Calculated properties

* tetragonal NiSe (P4/nmm, tetragonal), isolated sheet, 1 ML: PBE+D3(BJ) (remark: doubtful) WF 4.88 eV
* tetragonal CuO (P42/mmc, tetragonal), (101) surface plane, 5.1 Å thick: DFT (PBE) WF 5.58 eV; vs experiment: CuO (C2/c): work function 5.34 eV (photoelectric threshold of semiconductor, surface possibly not fully clean)
* orthorhombic MoGeSi (Cmcm, orthorhombic), (001) surface plane, 7.0 Å thick: DFT (PBE) WF 4.23 eV
* chalcopyrite CuInS2, (110) surface plane, 3.9 Å thick: DFT (PBE) electron affinity χ 4.05 eV; vs experiment: CuInS2 (chalcopyrite, I-42d): electron affinity 4.04 eV
* CuPt-type GaAs0.5Sb0.5: PET-OMAD-S (machine-learned potential) volume 25.6 Å3/atom
* CdZnSe2 (P3m1), (11-20) surface, 8.3 Å film: PET-OMat-S (machine-learned potential) surface energy γ 0.20 J/m2
* trigonal ordered Ge0.125Si0.875 (P3m1, trigonal), Sb replacing Ge, on 1 of 4 sublattice sites: DFT (LDA) (remark: doubtful: it includes the strain energy of another functional's geometry) ΔE_sub 0.89 eV
* Ga5PAs4 (R3m): r2SCAN+D3(BJ)-ATM (remark: doubtful: it includes the strain energy of another functional's geometry) heat of formation -0.44 eV atom⁻¹
* tetragonal FeCo4 (I4/mmm, tetragonal), (110) surface plane, 5.2 Å thick: EAM (force field) surface energy γ 2.00 J/m2
* hexagonal Hf3CN2 (P6322, hexagonal), (10-10) surface plane, 9.4 Å thick: DFT (r2SCAN) WF 3.91 eV
* monoclinic Au4O3S3 (C2, monoclinic), (100) surface plane, 8.6 Å thick: DFT (LDA) surface energy γ 1.24 J/m2
* monoclinic WMoS2Se2 (Cm, monoclinic), isolated sheet, 2L: r2SCAN+D3(BJ) hole conductivity effective mass (directional harmonic mean) 1.267 m₀